Compound	Space group	Case	Theory	Remark	Result
zinc-blende gallium phosphide	-	v_P–Mg_Ga complex, charge +1, spin 1/2, about C3v symmetry, nucleus: P with 4 Ga at 2.36 to 2.37 Å, 5.78 Å from the atom with the most spin, mean of 3 alike	DD-PBE0 on HSE06 geometries	this charge is never the stable one	net spin on the atom (in its Voronoi cell) 0.007 electrons
C-site O near the boundary between SiO₂ and polar-face 4H-SiC	-	6.2 Å into the 4H-SiC from interface 2, the C face, (000-1), of 4H-SiC against SiO2, at a site bonded to 4 Si, Fermi level at the VBM of 4H-SiC, against O2 molecules and graphite	DFT-HSE06	one site in one model; not checked against measurements	formation energy (charge +2) -4.09 eV; formation energy (charge +1) -2.01 eV; formation energy (charge 0) 0.37 eV
monoclinic hafnia	P2₁/c	Ta_Hf–N_O complex, O sublattice position coordinated by 3 Hf atoms, mean separation 2.08 Å, total spin magnetization 0 μB (charge state +2), 1 μB (charge state +1)	DFT-r2SCAN	one charge is never the lowest (negative U); the host also self-traps holes; such energies were too low in their lab check	vertical photoionization energy (hole release from charge +2) 4.23 eV
Si diffusion along the Σ7 (321)[-111] symmetric tilt grain boundary in bcc W	-	-	RPBE	the same calculation in r2SCAN missed its lab check	segregation energy from its most stable site in bulk W (negative if bound) -1.19 eV
monoclinic zirconium dioxide	P2₁/c	Niᵢ, charge state +2, free-carrier scattering neglected, defect concentration 1 × 10²⁰ cm⁻³, directionally averaged	r2SCAN + T-matrix and Boltzmann transport	this method missed its lab check on dopants that give free carriers; the defect's scattering is probably a little low; the host's anharmonic force constants fit less well than usual	lattice thermal conductivity at 200 K 14.0 W/(m K); lattice thermal conductivity at 400 K 7.26 W/(m K); lattice thermal conductivity at 600 K 5.15 W/(m K)
the third transition state in the aqueous cleavage of the Ge-Si bond of Ge(SiH3)2(OH)-SiH3 (a cluster model of SiGe) by NH2O⁻	-	3 further explicit waters, etchant at 1 mol/L, associative path; at this point: H transfer	B3LYP-D4/C-PCM	-	Ge-Si distance (bond to the leaving group) 4.122 Å; magnitude of the imaginary frequency 1122 cm-1
amorphous In-Ga-Zn oxide (In:Ga:Zn = 1:2:1)	-	O atom (bonded to 1 In, 2 Ga and 1 Zn; 2.94 Å from the defect) at an O vacancy (charge 0; the missing O was bonded to 1 In and 2 Ga; nearest metals Ga at 1.5 Å, Ga at 1.6 Å, In at 2.3 Å, Zn at 2.9 Å and Zn at 2.9 Å)	DFT-r2SCAN	such values missed their lab check; a learned potential made the glass	quadrupole coupling C_Q of ¹⁷O 3.25 MHz; field-gradient asymmetry η 0.54
polar o-Hf₀.₂₅Zr₀.₇₅O₂ with 6.25% of the cations replaced by La and 1.56% of the O sites left vacant as compensation	-	unstressed, a single quasi-random Zr₂₃Hf₇La₂O₆₃ supercell, uniform P reversal in which polar and spacer layers trade places	HSE06 on r2SCAN+rVV10 geometries	-	calculated band gap (at the transition state) 5.19 eV
beta-gallium(III) oxide	C2/m	Nb_Ga, charge +1, spin 1/2, on the Ga site with 6 O at a mean 2.00 Å, about Cs symmetry, nucleus: Ga with 4 O at 1.82 to 1.85 Å, 3.35 Å from the atom with the most spin, mean of 2 alike	DD-PBE0 on HSE06 geometries	the isotropic part lacks core polarization	isotropic ⁶⁹Ga hyperfine coupling a 64.7 MHz; axial ⁶⁹Ga hyperfine coupling b (A∥ = a + 2b) 2.38 MHz
periclase (magnesium oxide)	-	S_O, charge +3, spin 1/2, about C1 symmetry, nucleus: O with 6 Mg at 2.09 to 2.18 Å, 3.14 Å from the atom with the most spin	DFT-HSE06	this charge is never the stable one	isotropic ¹⁷O hyperfine coupling a -1.15 MHz; axial ¹⁷O hyperfine coupling b (A∥ = a + 2b) -3.12 MHz; quadrupole coupling eQVzz/h of ¹⁷O 1.00 MHz; field-gradient asymmetry η 0.76; net spin on the atom (in its Voronoi cell) 0.017 electrons; net p spin on the atom (in its PAW sphere) 0.015 electrons
Sc at the Σ17 (410)[001] symmetric tilt CSL boundary in fcc Cu	-	substituted for Cu, areal solute concentration 1.26 atoms/nm²	LAK + Landauer transport	the same calculation in r2SCAN missed its lab check on pure metals' clean boundaries; may not be converged	specific resistance added to the clean boundary's 0.075 fΩ m²; specific resistance 0.208 fΩ m²; mean electron reflection probability 19.1 %; Landauer conductance per area 0.9164 ×10¹⁵ S/m²
Rh(CH₂CHCH₂) on Al/Rh-terminated RhAl(110) at an initial Al adatom coverage of 11.9 × 10¹⁴ cm⁻²	-	in-plane cell area 1.01 nm²	RPBE//rev-vdW-DF2	the same calculation in rev-vdW-DF2 missed its lab check on clean surfaces; it binds differently on the clean surface	change in adsorption energy from the clean surface (positive if weaker) -2.19 eV
Si-F acid hydrolysis of Si(SiH₃)₃-F with H₃O⁺ (halogen-etched Si cluster model, aqueous)	-	4 additional explicit water molecules, 1 M etchant, associative mechanism	ωB97M-V/SMD//B3LYP-D4	this method missed its lab check; in ωB97M-V/SMD it lies below a neighboring minimum, so is no barrier from that side; probably too high, as the hydronium must stay beside the bond	Gibbs energy of the second transition state relative to the separated reactants (Si-F breaks and H transfer, 25 °C) 63.7 kJ/mol
a 6-layer stack of BN in Ab Bc Ca Ab Ca Ab stacking	-	sites lettered from the bottom, anions in capitals	r2SCAN+rVV10	-	lattice constant (fixed at the lone layer's) 2.498 Å; electrostatic potential step (vacuum above minus below) 364.8 mV; out-of-plane 2D polarization (positive upward) 3.23 pC/m
amorphous In-Zn oxide (In:Zn = 1:3)	-	O atom (bonded to 1 In and 3 Zn; 3.37 Å from the defect) at an O vacancy (charge 0; the missing O was bonded to 1 In and 3 Zn; nearest metals Zn at 1.5 Å, Zn at 1.5 Å, In at 2.1 Å, Zn at 2.5 Å and Zn at 3.0 Å)	DFT-r2SCAN	not checked against measurements; a learned potential made the glass; it may ionize in a larger cell; with the core hole its sign may differ	initial-state O 1s binding-energy shift (relative to its element's mean in the defect-free film) -0.02 eV; initial-state O 1s binding-energy shift (relative to the same atom without the defect) 0.03 eV
clean Ru(0001)	-	band of the antisymmetric deformation of CH3 bonded to N (mixed with the umbrella of CH3 bonded to N; the higher in wavenumber of 2 such; 16 modes per cell) at the reacting site after the step Ta(NMe2)5 → Ta(NMe2)4* + NMe2*, in-plane cell area of 1.0 nm²	rev-vdW-DF2	not checked against measurements; the product may have lower forms	infrared intensity (per cell, field normal to the surface) 8.6 km/mol
non-crystalline In-Ga oxide of metal composition In:Ga = 1:5	-	O atom (bonded to 3 Ga; 3.68 Å from the defect) at interstitial H (charge +1; as a hydroxyl; nearest metals Ga at 2.4 Å, Ga at 2.5 Å, In at 2.5 Å, Ga at 2.7 Å and Ga at 3.3 Å)	DFT-r2SCAN	such values missed their lab check; a learned potential made the glass	quadrupole coupling C_Q of ¹⁷O 6.86 MHz; field-gradient asymmetry η 0.27
Cr at the Ir(111)/α-quartz SiO₂(0001) coincidence interface with O-terminated SiO₂	-	A = 0.83 nm² per solute, coincidence lattice of 13:4 surface meshes, azimuthal rotation 13.9°, SiO₂ strained by -0.4% and -0.4%	DFT-r2SCAN	not checked against measurements; an idealized interface, with no sites tried inside the SiO2; the partner has distorted	segregation energy from a substitutional site in bulk Ir (negative if bound) (most stable site) -1.91 eV
H₃PO₄-mediated Ga–P bond scission in the GaP model cluster GaCl₂(H₂O)-PH₂ in water	-	microsolvated by 3 extra waters, 1 mol/L etchant, metal binds the entering ligand first	ωB97M-V/SMD//B3LYP-D4	this method missed its lab check; in ωB97M-V/SMD it lies below a neighboring minimum, so is no barrier from that side; includes the metal's uptake of water; the metal may hold too few waters	Gibbs energy of the third transition state relative to the separated reactants (Ga-P breaks, 25 °C) -6.6 kJ/mol
sapphire (aluminum oxide)	-	Mg_Al–C_O complex, charge 0, spin 1/2, about C1 symmetry, nucleus: Al with 5 O at 1.85 to 1.98 Å and 1 C at 2.05 Å, 2.05 Å from the atom with the most spin	DFT-HSE06	the isotropic part lacks core polarization	principal ²⁷Al hyperfine value (smallest in size) 41.0 MHz; principal ²⁷Al hyperfine value (middle in size) 41.8 MHz; principal ²⁷Al hyperfine value (largest in size) 63.3 MHz
calcium-doped tetragonal Hf₀.₂₅Zr₀.₇₅O₂ (space group P42/nmc) with Ca on 6.25% of its cation sites and compensating vacancies on 3.12% of its O sites	-	σ = 0, single SQS configuration, Zr₂₃Hf₇Ca₂O₆₂	r2SCAN+rVV10	the tetragonal cell is distorted, and is tetragonal only on average	volume per cation site 33.71 Å³
the reaction HfH(NH2)F* → HfH(NH2)* + F* on Hf/N-terminated HfN(100)	-	-	rev-vdW-DF2	-	Hf-F distance in the transition state (breaking bond) 3.53 Å; magnitude of the transition state's imaginary frequency (rigid slab) 84 cm-1; net Bader charge on the adsorbate in the transition state -0.99 e; zero-point correction to the forward barrier -0.02 eV
gas-phase ion-pair formation e⁻ + MnCp(CO)(SMe2) → Mn(CO)(SMe2)⁺ + Cp⁻ + e⁻	-	-	r2SCAN-D4//ωB97X-D3(BJ)	not checked against measurements	thermochemical threshold energy at 0 K 7.63 eV
OH-terminated α-cristobalite SiO₂(101) bearing 4.9 single Si–OH groups per square nanometer	-	O atom (in C2H6ClO3Si; bonded to O and C; accepting an H bond from O) of the adsorbed product of the step O-SiMe2Cl* + O3 → O-SiMeCl(OOOMe)* (earlier: SiMe2Cl2 binds at O-H and loses Cl as HCl), coverage = 0.61/nm2	r2SCAN ΔSCF on r2SCAN+rVV10 geometries	its lab check passed, but had no case like this; the product may have lower forms	initial-state part of the O 1s shift (relative to the substrate's own line) 2.34 eV